* YB (space group No. 166), (0001) slab: r2SCAN+D4 workfunction 3.8 eV